DFT results

MgZn2-type Fe2Sc, +2% equibiaxial strain in (0001), other strain components zero by LDA -> DOS near EF (about ±0.4 eV) 1.109 states/eV per atom, spin polarization near EF -1.29 %, largest atomic spin magnetic moment 1.381 Bohr magnetons